DFT results

- orthorhombic HfTa₃C₄ in Cmmm, spin-orbit: if heavy: Eliashberg theory (on r2SCAN's linear response, with PBEsol's spin-orbit correction) intrinsic coherence length ξ0 (r²SCAN, SOC-corrected where applicable) 80 nm, r2SCAN Fermi-surface spread of the superconducting gap Δk, including any spin-orbit correction 39 %, λ⟨ω²⟩ (r2SCAN, with any SOC correction) 1222 meV²
- triclinic CaZrGeO₅ in P1̄: HSE06 net spin moment 0.00 μ_B/atom
- HfZr2C2 in C2/c: r2SCAN ΔEf -0.85 eV per atom
- zinc-blende CdS in F-43m: HSE06 BTE-calculated κ_latt in the direction of easiest heat flow at 300 K (DFT-HSE06) 18.84 W/(m·K)
- rhombohedral YZrN₂ in R3̄m: r2SCAN with the coupling to phonons r2SCAN electronic specific heat coefficient γ, including any spin-orbit correction 3.20 mJ/(mol K²)
- Ti3Mn in Immm: r2SCAN+rVV10 cell volume per atom 15.0 Å^3/atom
- Nd3NiTe in P21/m: r2SCAN, for the best-conducting or the mean polarisation (remark: above a zero of ε1 at 3.17 eV that is too damped to count) lowest plasmon energy (best-conducting or mean polarization) 13.32 eV
- rhombohedral La₅Se₄Br in R3̄m: r2SCAN+rVV10 ΔEf -2.11 eV per atom
- tetragonal Hf₄CoGa in P4/mcc: r2SCAN, for the best-conducting or the mean polarisation (remark: above a zero of ε1 at 2.31 eV that is too damped to count) lowest plasmon energy (best-conducting or mean polarization) 16.54 eV
- triclinic Hg₅O₂F₅ in P1̄: r2SCAN+rVV10 net spin moment 0.00 μ_B/atom
- trigonal MnAs₂O₆ in P3̄1m, (101̄1) slab: r2SCAN+U surface energy σ 0.96 J/m²
- tetragonal PrTi₂Ir₂ in I4/mmm: r2SCAN (remark: 4f levels left out) calculated VBM–CBM gap 0.00 eV
- tetragonal Ca₂HgZnS₄ in I4̄: harmonic phonons in HSE06 (as a correction to r2SCAN's) average vibrational frequency calculated with the HSE06 hybrid functional 181 1/cm, harmonic ZPVE at the HSE06 level 33.7 meV/atom, minimum phonon frequency over cell-doubling q-points from HSE06 (negative values denote imaginary frequencies) 30 1/cm, HSE06 maximum phonon frequency ω_max 334 1/cm, rms vibrational amplitude of zinc along a single axis at 0 K with the HSE06 hybrid functional 0.05068 Å
- monoclinic Sr₂Ca₃Bi₄ in P2₁/c, (102̄) slab: r2SCAN+rVV10 surface energy σ 0.68 J/m²
- δ-titanium mononitride: r2SCAN degree of cancellation of the positive thermal expansivity contribution by negative-γ phonon modes at T = 300 K (r2SCAN meta-GGA) 0.00 %, orientationally averaged coefficient of linear thermal expansion αL at 300 K from fully quasiharmonic r²SCAN calculations 7.2 ×10⁻⁶ K⁻¹; vs experimental value: linear thermal expansion coefficient = 9.4 10⁻⁶/K (B1-NaCl)
- MoB in I41/amd: PBEsol density 8.73 g/cm^3, energy relative to competing phases -104 meV/atom, D(EF) 0.32 per eV per atom; vs experimental value: density = 8.65 g/cm³ (α)